Calculated properties

1. beta-Si3N4, C–O complex (CSi–ON), charge -2, spin 1/2, on the N site with 3 Si at a mean 1.74 Å, about C1 symmetry, nucleus: Si with 1 O at 1.64 Å, 3 N at 1.75 to 2.08 Å and 1 C at 1.95 Å, 1.95 Å from the atom with the most spin: DD-PBE0 on HSE06 geometries (remark: the isotropic part lacks core polarization) isotropic ²⁹Si hyperfine coupling a 36.7 MHz, axial ²⁹Si hyperfine coupling b (A∥ = a + 2b) 1.63 MHz
2. bare Rh(111) substrate, ordered monolayer of the phosphonic acid C12H27O3P (R-PO(OH)2 → RPO3H* + ½ H2, R = dodecyl), 4.02 molecules per nm², 1 per cell: optB88-vdW on rev-vdW-DF2 geometries (remark: this kind of calculation missed its lab check; such changes were mostly too negative; noisy by about 0.05 eV) change in work function on coating -1.84 eV
3. O vacancy near the a-SiO2/monolayer-MoS2 interface, 2.5 Å into the amorphous SiO2 from interface 1, total charge 0, reaction: Si-Si + H2O → Si-OH + H-Si: r²SCAN+rVV10 (remark: one path at one site in one model; not checked against measurements) reverse barrier 3.36 eV
4. Hf0.5Zr0.5O2 (polar orthorhombic, Pca2_1) with Y on 6.25% of cation sites and O-site vacancies of which 1.56% of O sites are compensating and 3.12% uncompensated, stress-free, one quasi-random Hf15Zr15Y2O61 cell, lowest unconstrained path found for polarization reversal in 32 formula units: HSE06 on r²SCAN+rVV10 geometries (remark: not checked against measurements; the saddle is unconfirmed; its saddle is one of uniform reversal; a path that begins at a vacancy wasn't tried) switching barrier 37.5 meV per formula unit
5. Cu2O(100) with 5.6 bridging OH per nm² (a model of copper's native oxide), reaction [C2H3O2]* + MoCl5 → Cl* + [C2H3O2]MoCl4* at a full inhibitor layer of acetic acid (bound by AcOH + OH* → C2H3O2* + H2O; 5.6 per nm²), less one molecule per cell,, 1.43 nm² cell, gas at 10 Pa: transition-state theory on HSE06-D3(BJ)//r²SCAN+rVV10 (remark: not checked against measurements; from a constrained structure, not a true saddle; the constraint may raise the top; with estimated vibrations) log10 of the rate constant of the reaction from the adsorbed state in s⁻¹ (400 °C) 8.4
6. N on O's site in amorphous In-Ga-Zn oxide (In:Ga:Zn = 2:1:1), at an O site originally bonded to Ga at 1.84 Å, Zn at 1.86 Å, In at 2.14 Å: r²SCAN (remark: a learned potential made the glass; not checked against measurements, and a related check on crystals missed; the RPA puts such levels lower in energy; one site in one model; includes a lasting rearrangement of the glass) transition level below conduction band (+1/-1) 0.46 eV
7. V_S in free-standing monolayer GeS (puckered): dielectric-dependent range-separated hybrid r²SCAN (remark: the defect holds the carrier little better than the perfect sheet does; an unsure charge correction; such values missed their lab check) transition level above valence band (+2/+1) 0.01 eV, transition level below conduction band (+2/+1) 3.45 eV, transition level relative to the vacuum level (+2/+1) -6.13 eV
8. an adatom of Pd on free-standing monolayer h-BN: HSE (remark: a hybrid suits the metal reservoir poorly; not checked against measurements) formation energy when neutral (from fcc Pd) 2.30 eV
9. CdS (P63mc), S vacancy at the I2 stacking fault on (0001), charge 0: HSE06 on r²SCAN geometries (remark: not checked against measurements) segregation energy (on the site nearest the fault plane, negative if bound) 0.026 eV, segregation energy (on the lowest site near the fault, negative if bound) -0.001 eV
10. Si, Pt–H complex (Pt_{Si}–H_{i}), net spin 0 μB at charge +1 and 1 μB at charge 0: DD-r²SCAN (remark: such barriers missed their lab check, and real ones can be far lower) Marcus capture barrier (electron capture at charge +1) 0.85 eV
11. clean copper (111) surface, reaction AlMe2(OiPr) → C5H12AlO* + H* (by C-H scission; AlMe2(OiPr) = isopropoxodimethylaluminium) at a full inhibitor layer of acetic acid (bound by AcOH → C2H3O2* + ½ H2; 6.7 per nm²), less one molecule per cell,, 1.48 nm² cell: r²SCAN+rVV10 (remark: the inhibitors move aside, over an unknown barrier) Bader charge of the reacting Cu atom at the transition state 0.22 e, Bader charge of the reacting C atom at the transition state -0.86 e, Bader charge of the reacting H atom at the transition state -0.14 e
12. TiN(100)-supported Nb_5 cluster (bare support), lowest form found, unreacted with the surface: GGA-PBEsol (remark: the same calculation in r2SCAN+rVV10 missed its lab check) binding energy per atom against isolated adatoms (positive if bound) 2.14 eV, energy to detach one atom as an isolated adatom 1.74 eV, energy per atom relative to the bulk metal 1.59 eV, energy to split into adsorbed clusters of 3 and 2 atoms 2.73 eV
13. gas-phase dissociative ionization e⁻ + ZnMe(GeH3) → ZnMe + GeH3⁺ + 2 e⁻: PBE0-D3(BJ)//ωB97X-D3(BJ) (remark: not checked against measurements) thermochemical threshold energy at 0 K 10.86 eV
14. isolated neutral C–Ge diatomic system, lowest electronic state found, positive if the Ge end is positive: scalar-relativistic r²SCAN dipole moment (0.9 Å apart) 0.98 D, dipole moment (1 Å apart) 1.24 D, dipole moment (1.1 Å apart) 1.43 D, dipole moment (1.2 Å apart) 1.59 D, dipole moment (1.3 Å apart) 1.76 D, dipole moment (1.4 Å apart) 1.90 D
15. alpha-Al2O3, Co diffusing interstitially, path: the lowest for long-range travel within one plane, charge +1: HSE (remark: the supercell may bias an open shell's anisotropy; not checked against measurements) lowest principal value of the saddle's elastic dipole less the ground state's orientation average (positive if it expands the crystal) 2.5 eV, middle principal value of the saddle's elastic dipole less the ground state's orientation average (positive if it expands the crystal) 8.2 eV, highest principal value of the saddle's elastic dipole less the ground state's orientation average (positive if it expands the crystal) 17.0 eV
16. H(ads) on Mo(110) predosed with C to 9.1 atoms per nm², 1.75 nm² cell: optB88-vdW//rev-vdW-DF2 (remark: the same calculation in rev-vdW-DF2 missed its lab check on clean surfaces; the surface itself rearranges; the layer rearranges into a lower form than its reference; may include a further rebuilding of the surface) formation energy (against H2(g)) -1.27 eV
17. GeCl2⁻ + NH3 channel of dissociative attachment to GeCl2(NH3) in the gas phase: PBE0-D3(BJ)//ωB97X-D3(BJ) (remark: not checked against measurements) thermochemical threshold energy at 0 K -0.59 eV
18. perovskite-phase CaTiO3 with Y occupying 1 of the Ti sites and F occupying 1 of the O sites in 8 formula units, lowest arrangement found, stress-free, space group P1, pseudocubic axes a ≤ b ≤ c: GGA-PBEsol (remark: the same calculation in r2SCAN+rVV10 missed its lab check; the cell is polar, so this may be a frozen ferroelectric's response) soft-mode frequency along a 92 cm-1, soft-mode frequency along b 85 cm-1, soft-mode frequency along c 85 cm-1, soft-mode share of the ionic permittivity along a 0.31, soft-mode share of the ionic permittivity along b 0.28, soft-mode share of the ionic permittivity along c 0.33
19. ThCr2Si2-type ScCo2Si2: r²SCAN + Boltzmann transport (remark: this method missed its lab check) phonon-limited resistivity at 673 K (along a) 46.7 μΩ cm, phonon-limited resistivity at 673 K (along c) 22.2 μΩ cm, phonon-limited resistivity at 673 K (averaged over directions) 34.2 μΩ cm
20. polar orthorhombic (Pca21) Hf0.5Zr0.5O2 with Gd on 12.5% of the cation sites, Ge on 6.25% of the cation sites and compensating vacancies on 3.12% of the O sites, stress-free, one quasi-random Hf13Zr13Gd4Ge2O62 cell: DFT-LDA (remark: not checked against measurements) mean optical permittivity 5.14
21. wurtzite Al0.67Sc0.33N with Hf on 6.25% of the cation sites and compensating vacancies on 2.08% of the cation sites, stress-free, one quasi-random Al28Sc16Hf3N48 cell: DFT-LDA longitudinal sound speed along c at open circuit 7.64 km/s
22. In2O3 in the amorphous phase, O atom (bonded to 4 In at 2.13 to 2.50 Å) (the lower in coupling of 2 such), defect-free, quenched sample 1: r²SCAN with semicore states (remark: such values missed their lab check; a learned potential made the glass) quadrupole coupling C_Q of ¹⁷O 1.31 MHz
23. a-InGaZnO4 (cooling rate 3 K/ps), O atom (bonded to 2 In, 1 Ga and 1 Zn; 3.48 Å from the defect) at an O vacancy holding one H (charge +1; as H on metal; the missing O was bonded to 2 Ga and 1 Zn; nearest metals Ga at 1.8 Å, Ga at 2.0 Å, Zn at 2.7 Å, Zn at 2.9 Å and Zn at 3.2 Å): HSE06 on r²SCAN geometries (remark: such values missed their lab check; a learned potential made the glass; the sign means little, as η is near 1) quadrupole coupling C_Q of ¹⁷O 2.27 MHz
24. cyclo[CH2CH2CH2CH2CH2] adsorbed on W(110): rev-vdW-DF2 longest C-C bond length within the adsorbate 1.54 Å
25. Si_Hf point defect in Pca21-HfO2, located at the 90° domain wall (head-to-tail configuration, wall plane (011)), a twin that exchanges b and c, by the operation (a,c,b), charge 0, defect at (0, 0, 0) of the non-polar parent's cell, one defect per 74 Å² of wall, wall moving with oxygen staying in its cation tetrahedron: r²SCAN+rVV10 (remark: not checked against measurements) barrier for the same area of wall without the defect 0.069 eV
26. H-passivated 4H-SiC(0001) with one H per top-layer Si atom, band of the Si-H stretch of SiH bonded to three C (4 modes per cell) at the reacting site before the step Si-H* + SiMe3(NMe2) → Si-SiMe3* + HNMe2, 1.0 nm² cell: GGA-PBEsol (remark: not checked against measurements) infrared intensity (per cell, field normal to the surface) 50 km/mol
27. WSi2 (I4/mmm, no. 139), C11b structure, in biaxial tension in (001), equal strains in the plane, free along its normal: r²SCAN volume change (at 0.8% biaxial strain) 1.3 %, volume change (at 2% biaxial strain) 3.4 %, volume change (at 4% biaxial strain) 6.9 %, volume change (at 6% biaxial strain) 10.6 %, volume change (at 8% biaxial strain) 14.3 %, volume change (at 10% biaxial strain) 18.1 %
28. Si nitride Si-N bond cleavage by NH2O⁻ (Si(NH2)3-NHSiH3 cluster, aqueous phase), 3 further explicit waters, etchant at 1 mol/L, associative path: ωB97M-V/C-PCM//B3LYP-D4 (remark: this method missed its lab check; ωB97M-V's Si-N barriers are far below those from measured etch rates) Gibbs energy barrier at 25 °C (largest rise from the reactants or any minimum reached first) 70.3 kJ/mol, log10 of the Eyring rate per bond in s⁻¹ (25 °C, 1 mol/L of etchant) 0.5
29. F⁻ formation from gaseous SiF2BrI by electron-induced ion-pair dissociation, leaving SiFBrI⁺: B2GP-PLYP-D3(BJ)//ωB97X-D3(BJ) (remark: not checked against measurements) thermochemical threshold energy at 0 K 10.78 eV
30. Zr at the coincidence interface of Mo(001) with TiN(001), one solute atom per 0.79 nm², matched at 8:9 surface cells, rotated by 45°, TiN strained by -0.7% and -0.7%: GGA-PBEsol (remark: not checked against measurements; an idealized interface, with no sites tried inside the TiN) segregation energy from a substitutional site in bulk Mo (negative if bound) (most stable site) -1.46 eV
31. gas-phase reaction Hf(OMe)4(CO) → Hf(OMe)4 + CO: ωB97M-V//PBE0-D3(BJ) (remark: not checked against measurements) bond dissociation enthalpy at 298 K 7.0 kJ/mol, Gibbs energy of reaction at 298 K and 1 bar -18 kJ/mol, Gibbs energy of reaction at 500 K and 1 bar -38 kJ/mol, Gibbs energy of reaction at 700 K and 1 bar -58 kJ/mol
32. a-InGaZnO (In:Ga:Zn = 4:2:3), O atom (neighbours Ga at 1.93 Å (which has 5 O), Zn at 1.93 Å (4 O), In at 2.13 Å (5 O); 3.11 Å from the defect) at an O vacancy holding two H (charge 0; as two H on metals; the missing O was bonded to 4 In; nearest metals In at 2.1 Å, In at 2.2 Å, In at 2.6 Å, In at 2.6 Å and In at 3.3 Å): LAK on r²SCAN geometries (remark: such values missed their lab check; a learned potential made the glass) quadrupole coupling C_Q of ¹⁷O 4.51 MHz, field-gradient asymmetry η 0.18